First-principles data

| Compound | Symmetry | System | Functional | Remark | Result |
|---|---|---|---|---|---|
| Zr3Nb3Sn2Pb | P-62m | - | PET-OMat-S (machine-learned potential) | - | K0 127 GPa |
| L12 Mn3Sb | Pm-3m | (111) surface, 4.3 Å film | GGA-PBEsol | - | γ_surf 1.71 J/m² |
| Rb2TeBr6 | I4/m | Se substituting for Br (1-fold site), 1 in 24 | r²SCAN | - | energy of substitution 2.23 eV |
| Ti3W | Cmcm | - | r²SCAN | - | lattice constant a 6.637 angstrom; cell length b 8.995 angstrom; c-axis lattice parameter 4.429 angstrom; ρ_calc 8.227 g/cm³; avg. NN distance rNN 2.706 angstrom; smallest interatomic separation 2.684 angstrom |
| Fe4Pt4Ni | I4/mmm | - | GGA-PBEsol | - | transverse elastic wave velocity in the polycrystal 2.036 km/s; θD from elastic constants 289.8 K |
| InCdGaF6 | P312 | neutral H interstitial, 27-atom cell | r²SCAN | - | net spin magnetic moment per cell 1 μB; largest on-site spin moment 0.122 μB |
| RbScHgBr6 | P312 | - | PET-OMAD-S (machine-learned potential) | without LO-TO splitting | highest optical phonon frequency at Γ 245 cm-1 |
| CaAuAs | P-6m2 | (11-20) surface, 6.5 Å film | r²SCAN | doubtful: the k-mesh, or the interpolation on it, may be too coarse | average DOS within approximately ±0.2 eV of the Fermi level 0.208 states/eV per atom |